crystal	space group	system	functional	remark	result
amorphous Ga-Zn oxide (Ga:Zn = 5:1)	-	O atom (bonded to 2 Ga and 1 Zn; 2.79 Å from the defect) at an O vacancy (charge 0; the missing O was bonded to 3 Ga; nearest metals Ga at 1.3 Å, Ga at 1.4 Å, Ga at 3.0 Å, Ga at 3.2 Å and Ga at 3.5 Å)	r2SCAN	not checked against measurements; a learned potential made the glass; includes a lasting rearrangement of the glass; with the core hole its sign may differ	initial-state O 1s binding-energy shift (relative to its element's mean in the defect-free film) -0.48 eV; initial-state O 1s binding-energy shift (relative to the same atom without the defect) -0.09 eV
bare β-Ga2O3(010)	-	surface O atom (bonded to 2 Ga, and to Si of the adsorbate; 0.1 Å above the adsorbate-free surface's top heavy atom; O-Ga 1.90 to 2.23 Å, O-adsorbate Si 1.63 Å) beside reacted SiH(NMe2)3 (split into C4H12N2Si (on Ga and O), H (on Ga) and C2H6N (on Ga)), coverage 0.73 per nm²	PBEsol ΔSCF on r2SCAN+rVV10 geometries	its lab check passed, but had no case like this; the surface is metastable, as it has a lower form; other products may be lower	core-level O 1s binding energy (from the vacuum level of the adsorbate-free surface, calibrated to one measured line) 537.17 eV; core-level O 1s binding-energy shift (relative to the substrate's own line) 0.74 eV
stibnite Sb2S3	Pnma	Ta on Sb's site, on the 4c site with 5 S neighbours at a mean 2.70 Å	DD-RSH-CAM	-	distance from the Ta atom to its nearest neighbour, S (charge +2) 2.33 Å; displacement of the Ta atom from the lattice site (charge +2) 0.25 Å; distance from the Ta atom to its nearest neighbour, S (charge +1) 2.43 Å; displacement of the Ta atom from the lattice site (charge +1) 0.23 Å; distance from the Ta atom to its nearest neighbour, S (charge -1) 2.36 Å; displacement of the Ta atom from the lattice site (charge -1) 0.26 Å
bond-breaking attack by aqueous F⁻ on the Si–O bond of the Sn-silicate model cluster SiF3–OSn(OH)3	-	3 additional explicit water molecules, 1 M etchant, associative mechanism	ωB97M-V/SMD//B3LYP-D4	this method missed its lab check; the change with temperature is unreliable; the metal has fewer neighbors than in many solids, so may react far more easily than its film; the metal may hold too few waters; forms with a further bridge, which can be much lower, were left out	Gibbs energy barrier at 80 °C (largest rise from the reactants or any minimum reached first) 30.4 kJ/mol; log10 of the Eyring rate per bond in s⁻¹ (80 °C, 1 mol/L of etchant) 8.4